Computed values

We ran DFT (r2SCAN) on O-site N in amorphous Ga-Zn mixed oxide ([Ga]:[Zn] = 2:1) (O site originally coordinated by two Ga (1.85, 2.03 Å) and two Zn (2.12, 2.15 Å), Fermi level at the CBM, relative to ½N2 and ½O2) (remark: a learned potential made the glass; not checked against measurements, and a related check on crystals missed; one site in one model) and found that its formation energy at charge -1 is 3.51 eV.